{"formula": "low-density a-InGaZnO4 model with ρ = 5.24 g·cm⁻³", "case": "Zn atom (bonded to 4 O; 3.91 Å from the defect) at interstitial H (charge -1; as H on metal; nearest metals Zn at 1.7 Å, Zn at 1.8 Å, Ga at 3.3 Å, In at 3.5 Å and In at 3.6 Å)", "xc": "HSE06 on r2SCAN geometries", "remark": "such values missed their lab check; a learned potential made the glass; usually not the lowest form at this charge; includes a lasting rearrangement of the glass", "C_Q(⁶⁷Zn) [MHz]": -32.9}
{"formula": "amorphous 3:1:2 indium-gallium-zinc oxide", "case": "Zn atom (bonded to 4 O; 3.42 Å from the defect) at an O vacancy (charge +2; the missing O was bonded to 2 In and 1 Ga; nearest metals In at 2.2 Å, In at 2.5 Å, Ga at 3.0 Å, Ga at 3.1 Å and In at 3.3 Å)", "xc": "r2SCAN", "remark": "such values missed their lab check; a learned potential made the glass; includes a lasting rearrangement of the glass", "C_Q(⁶⁷Zn) [MHz]": 26.4, "quadrupolar asymmetry parameter ηQ": 0.85}
{"formula": "amorphous In-Ga-Zn oxide (In:Ga:Zn = 2:1:3)", "case": "Zn atom (bonded to 3 O at 1.87 to 1.93 Å), defect-free, quenched sample 1", "xc": "LAK on r2SCAN geometries", "remark": "such values missed their lab check; a learned potential made the glass", "C_Q(⁶⁷Zn) [MHz]": 54.7}
{"formula": "amorphous 1:1:4 indium-gallium-zinc oxide", "case": "Zn atom (neighbours O at 1.89, 1.91 and 1.92 Å; nearest metal Zn at 2.85 Å; 2.32 Å from the defect) at an O vacancy (charge +2; the missing O was bonded to 1 In, 1 Ga and 1 Zn; nearest metals In at 2.2 Å, Zn at 2.3 Å, Ga at 2.8 Å, Zn at 3.1 Å and Zn at 3.4 Å)", "xc": "r2SCAN", "remark": "such values missed their lab check; a learned potential made the glass", "C_Q(⁶⁷Zn) [MHz]": 51.6, "quadrupolar asymmetry parameter ηQ": 0.12}
{"formula": "amorphous In-Ga-Zn oxide (In:Ga:Zn = 3:2:1)", "case": "Zn atom (bonded to 4 O and 1 H; to 5 O without the defect; 1.99 Å from the defect) at an O vacancy holding one H (charge -1; as H on metal; the missing O was bonded to 2 In and 1 Zn; nearest metals In at 2.0 Å, Zn at 2.3 Å, In at 2.5 Å, Ga at 2.8 Å and Ga at 3.4 Å)", "xc": "LAK on r2SCAN geometries", "remark": "such values missed their lab check; a learned potential made the glass; it may ionize in a larger cell; metals trap two of the electrons, and in HSE06 such forms are almost never as stable as charge +1", "C_Q(⁶⁷Zn) [MHz]": 22.4}
{"formula": "Ga-Zn-O in the amorphous phase (Ga:Zn at. ratio 1:5)", "case": "Zn atom (bonded to 4 O; 3.73 Å from the defect) at an O vacancy (charge 0; the missing O was bonded to 4 Zn; nearest metals Zn at 1.5 Å, Zn at 1.6 Å, Zn at 2.3 Å, Zn at 2.4 Å and Zn at 3.6 Å)", "xc": "LAK on r2SCAN geometries", "remark": "such values missed their lab check; a learned potential made the glass", "C_Q(⁶⁷Zn) [MHz]": 16.7}
{"formula": "Ga-Zn-O in the amorphous phase (Ga:Zn at. ratio 1:2)", "case": "Zn atom (bonded to 5 O at 1.97 to 2.45 Å), defect-free, melt-quenched sample 2", "xc": "LAK on r2SCAN geometries", "remark": "such values missed their lab check; a learned potential made the glass", "C_Q(⁶⁷Zn) [MHz]": 28.6}
{"formula": "In-Zn-O in the amorphous phase (In:Zn at. ratio 1:3)", "case": "Zn atom (bonded to 4 O; 3.24 Å from the defect) at an O vacancy (charge 0; the missing O was bonded to 2 In and 2 Zn; nearest metals In at 1.4 Å, Zn at 2.1 Å, In at 2.7 Å, Zn at 3.2 Å and Zn at 3.3 Å)", "xc": "HSE06 on r2SCAN geometries", "remark": "such values missed their lab check; a learned potential made the glass; includes a lasting rearrangement of the glass", "C_Q(⁶⁷Zn) [MHz]": 15.4}
{"formula": "amorphous 2:1:1 indium-gallium-zinc oxide", "case": "Zn atom (bonded to 6 O; to 4 O without the defect; 3.79 Å from the defect) at an O vacancy (charge +2; the missing O was bonded to 3 In and 1 Zn; nearest metals In at 2.4 Å, Zn at 2.5 Å, In at 2.6 Å, In at 2.6 Å and In at 3.4 Å)", "xc": "LAK on r2SCAN geometries", "remark": "such values missed their lab check; a learned potential made the glass", "C_Q(⁶⁷Zn) [MHz]": 17.6}
{"formula": "amorphous 2:1:2 indium-gallium-zinc oxide", "case": "Zn atom (neighbours O at 2.02, 2.03 and 2.06 Å; H at 1.63 Å; nearest metal Zn at 2.97 Å; 1.63 Å from the defect) at interstitial H (charge -1; as H on metal; nearest metals Zn at 1.6 Å, Ga at 1.8 Å, In at 3.0 Å, Zn at 3.5 Å and In at 3.5 Å)", "xc": "r2SCAN", "remark": "such values missed their lab check; a learned potential made the glass; usually not the lowest form at this charge; includes a lasting rearrangement of the glass", "C_Q(⁶⁷Zn) [MHz]": 14.8, "quadrupolar asymmetry parameter ηQ": 0.60}
{"formula": "In-Zn-O in the amorphous phase (In:Zn at. ratio 1:1)", "case": "Zn atom (bonded to 4 O; 3.04 Å from the defect) at an O vacancy (charge +2; the missing O was bonded to 4 In; nearest metals In at 2.1 Å, In at 2.3 Å, In at 2.6 Å, In at 2.7 Å and Zn at 3.0 Å)", "xc": "r2SCAN", "remark": "such values missed their lab check; a learned potential made the glass; includes a lasting rearrangement of the glass", "C_Q(⁶⁷Zn) [MHz]": 14.0, "quadrupolar asymmetry parameter ηQ": 0.53}
{"formula": "amorphous In-Ga-Zn oxide (In:Ga:Zn = 4:1:1)", "case": "Zn atom (bonded to 4 O at 1.87 to 2.09 Å), defect-free, quenched sample 4", "xc": "HSE06 on r2SCAN geometries", "remark": "such values missed their lab check; a learned potential made the glass", "C_Q(⁶⁷Zn) [MHz]": 33.8}
{"formula": "amorphous 1:3:2 indium-gallium-zinc oxide", "case": "Zn atom (bonded to 4 O at 1.92 to 2.03 Å), defect-free, melt-quenched sample 2", "xc": "HSE06 on r2SCAN geometries", "remark": "such values missed their lab check; a learned potential made the glass", "C_Q(⁶⁷Zn) [MHz]": 24.7}
{"formula": "amorphous In-Ga-Zn oxide (In:Ga:Zn = 1:3:6)", "case": "Zn atom (bonded to 4 O; 3.99 Å from the defect) at interstitial H (charge +1; as a hydroxyl; nearest metals Ga at 2.3 Å, Zn at 2.5 Å, In at 2.6 Å, In at 2.9 Å and Ga at 2.9 Å)", "xc": "HSE06 on r2SCAN geometries", "remark": "such values missed their lab check; a learned potential made the glass", "C_Q(⁶⁷Zn) [MHz]": 21.1}
{"formula": "amorphous 1:2:1 indium-gallium-zinc oxide", "case": "Zn atom (bonded to 4 O; 3.80 Å from the defect) at an O vacancy (charge 0; the missing O was bonded to 2 Ga and 1 Zn; nearest metals Ga at 1.5 Å, Ga at 1.6 Å, Zn at 2.1 Å, Zn at 3.4 Å and Ga at 3.5 Å)", "xc": "r2SCAN", "remark": "such values missed their lab check; a learned potential made the glass", "C_Q(⁶⁷Zn) [MHz]": -16.2, "quadrupolar asymmetry parameter ηQ": 0.89}
{"formula": "amorphous In-Ga-Zn oxide (In:Ga:Zn = 1:4:1)", "case": "Zn atom (bonded to 4 O; to 5 O without the defect; 3.24 Å from the defect) at interstitial H (charge -1; as H on metal; nearest metals Ga at 1.6 Å, Ga at 2.9 Å, Ga at 3.1 Å, In at 3.2 Å and In at 3.2 Å)", "xc": "HSE06 on r2SCAN geometries", "remark": "such values missed their lab check; a learned potential made the glass; usually not the lowest form at this charge; includes a lasting rearrangement of the glass", "C_Q(⁶⁷Zn) [MHz]": 16.9}
{"formula": "In-Zn-O in the amorphous phase (In:Zn at. ratio 2:1)", "case": "Zn atom (bonded to 4 O; 3.96 Å from the defect) at an O vacancy (charge +2; the missing O was bonded to 1 In and 3 Zn; nearest metals Zn at 2.0 Å, Zn at 2.0 Å, Zn at 2.3 Å, In at 2.7 Å and In at 3.3 Å)", "xc": "HSE06 on r2SCAN geometries", "remark": "such values missed their lab check; a learned potential made the glass", "C_Q(⁶⁷Zn) [MHz]": -23.2}
{"formula": "amorphous In-Ga-Zn oxide (In:Ga:Zn = 4:2:3)", "case": "Zn atom (bonded to 5 O at 1.96 to 2.16 Å), defect-free, quenched sample 4", "xc": "r2SCAN with semicore states", "remark": "such values missed their lab check; a learned potential made the glass", "C_Q(⁶⁷Zn) [MHz]": -24.0}
{"formula": "amorphous In-Ga-Zn oxide (In:Ga:Zn = 1:1:2)", "case": "Zn atom (bonded to 4 O at 1.93 to 2.03 Å), defect-free, quenched sample 3", "xc": "r2SCAN", "remark": "such values missed their lab check; a learned potential made the glass; the sign means little, as η is near 1", "C_Q(⁶⁷Zn) [MHz]": -15.1, "quadrupolar asymmetry parameter ηQ": 0.96}